1. double perovskite Ca2InSbO6: DFT-r2SCAN ⟨q_Bader⟩(Ca) 1.61 e, ⟨q_Bader⟩(In) 1.99 e, ⟨q_Bader⟩(Sb) 3.05 e, ⟨q_Bader⟩(O) -1.38 e